DFT results

a Fm-3m Cu(110)/Pnma SrY2O4(101) stack, lattice match 3 was studied in r²SCAN+rVV10 with HSE06 band edges (remark: this method failed a lab check: a barrier's change between two metals on one substrate), where its Schottky barrier height for electrons equals 1.56 eV and its Schottky barrier height for holes equals 3.74 eV.
Within r²SCAN+rVV10, P6_3mc BeO(0001)B on a P3_221 SiO2(10-10) substrate, lattice match 4 is found to have a shortest interatomic distance across the interface of 1.47 Å.